DFT results

amorphous HfO2 with 6.7 OH per nm², TiCl4 adsorbed, 1.19 nm² cell; r²SCAN+rVV10 (remark: includes a surface proton's move; one patch of a glass that a learned potential made; the adsorbed molecule has a nearly broken bond); shortest distance from the molecule's Ti to the surface's O 1.73 Å; shortest distance from the molecule's Cl to the surface's Hf 2.61 Å; shortest distance from the molecule's Cl to the surface's H 2.01 Å; elongation of the molecule's most stretched Ti-Cl bond on adsorption 23 %; net Bader charge of the adsorbed molecule -0.39 e